DFT results

[ωB97M-V//r2SCAN+rVV10] a-Al₂O₃ with a surface OH coverage of 7.2 per nm², reaction Mo(CO)6 → Mo(CO)5* + CO at a full inhibitor layer of butanoic acid (bound by nPrCOOH + OH* → C4H7O2* + H2O; 4.5 per nm²), 1.11 nm² cell (remark: not checked against measurements; a surface atom is drawn up, over an unknown barrier; from a constrained structure, not a true saddle; one patch of a glass that a learned potential made; the slab has a lower form): ΔE_TS (vs. separated reactants) = 4.41 eV, activation barrier from the adsorbed state = 4.95 eV